Crystal & Case & Functional & Remark & Result \\
\hline
Br-passivated Si(001)-(2×1) & neutral As atom on Si's site, 2.36 nm² cell & HSE06-D3(BJ)//r2SCAN+rVV10 & r2SCAN+rVV10 missed its lab check; its electronic state is in doubt & segregation energy from the ninth atomic layer to the sixth atomic layer (negative if favourable) 0.02 eV; segregation energy from the ninth atomic layer to the top atomic layer, with that site's Br gone to the gas as ½ Br2 (negative if favourable) 0.42 eV \\
H-passivated Si(001)-(2×1) & neutral C atom on Si's site, 2.36 nm² cell & RPBE//r2SCAN+rVV10 & r2SCAN+rVV10 missed its lab check & segregation energy from the ninth atomic layer to the sixth atomic layer (negative if favourable) -0.03 eV \\
H-terminated Si(001)-(2×1) under +3.0% in-plane strain & neutral Ge atom on Si's site, 2.51 nm² cell & HSE06-D3(BJ)//r2SCAN+rVV10 & r2SCAN+rVV10 missed its lab check & segregation energy from the ninth atomic layer to the sixth atomic layer (negative if favourable) 0.00 eV \\